DFT results

Sn2PbGe3Se6, free-standing 2D crystal by DFT (PBEsol) => E_mix (reference: SnGeSe2 and PbGeSe2 sheets of the same type) -0.090 meV/atom